First-principles data

formula  symmetry  method  calculated minimum vertical band gap [eV]
Al1 Ga1 In2 S6  P-6m2, no. 187  GGA-PBEsol  0.377
B3 P1 Sb2  P3m1, no. 156  AM05  1.140